First-principles data

AlCu [R-3m] was studied in EAM (force field), where its structural energy difference relative to the C2/m form equals -35.87 meV per atom.
Within DFT-PBE, MgZnO2 [P3m1] is found to have a structural energy difference relative to the C2/m form of -36.99 meV per atom.
Within SevenNet-0 (machine-learned potential), MgTiO3 perovskite [Pnma] is found to have a structural energy difference relative to the C2/m form of 34.09 meV per atom.
Within DFT (LDA), AlTaO4 [I41md] (remark: doubtful: it includes the strain energy of another functional's geometry) is found to have a structural energy difference relative to the C2/m form of 10.88 meV per atom.
Within DFT-PBEsol, ilmenite-type ZnTiO3 [R-3] is found to have a structural energy difference relative to the C2/m form of -97.56 meV per atom.
Within GFN1-xTB (tight binding), CaIrO3-type Ga2O3 [Cmcm] is found to have a structural energy difference relative to the C2/m form of 351.9 meV per atom.
InTe [P63/mmc] was studied in PBEsol+D3(BJ), where its structural energy difference relative to the C2/m form equals 40.29 meV per atom.
Within DFT-PBEsol, Sr2InTaO6 [I4/m] is found to have a structural energy difference relative to the C2/m form of 4.34 meV per atom.
Within PET-OMAD-S (machine-learned potential), Bi [Im-3m] (remark: doubtful) is found to have a structural energy difference relative to the C2/m form of 68.90 meV per atom.
Within PBE+D3, Se [P3121] is found to have a structural energy difference relative to the C2/m form of -102.3 meV per atom.
Within PBEsol+U, fluorite TiO2 [Fm-3m] (remark: doubtful: it includes the strain energy of another functional's geometry) is found to have a structural energy difference relative to the C2/m form of 190.0 meV per atom.
Within MACE-MPA-0+D3(BJ) (machine-learned potential), Ta2O5 [C2/m] (started as C2) is found to have a structural energy difference relative to the C2/m form of 0.00 meV per atom.